Calculated properties

According to MACE-MPA-0 (machine-learned potential), hexagonal ordered InGa$_{0.5}$Al$_{0.5}$O$_3$ (P$\bar{6}$m2, No. 187) (+2% biaxial strain in the (0001) plane, other dimensions held) has an energy relative to the unstrained cell of 10.94 meV/atom and a mean in-plane stress, positive in tension of 7.159 GPa.

According to GFN1-xTB (tight binding), rhombohedral ordered Sn$_{0.1}$Ge$_{0.1}$Si$_{0.8}$ (R3m, No. 160) (-0.75% biaxial strain in the (0001) plane) has an energy relative to the unstrained cell of 1.291 meV/atom and a mean in-plane stress, positive in tension of -1.127 GPa.

At the GGA-PBE level, orthorhombic ordered Mg$_{0.5}$Zn$_{0.5}$S$_{0.5}$Se$_{0.5}$ (Pmm2, No. 25) (+2% uniaxial strain along [001], other dimensions held) (remark: without LO-TO splitting) shows a highest zone-center phonon of 317 cm⁻¹.

According to PET-MAD-S 1.6 (machine-learned potential), orthorhombic sodium metathioborate (Pmc2$_1$, No. 26) (remark: doubtful: it includes the strain energy of another functional's geometry) has a formation energy of -0.80 eV per atom.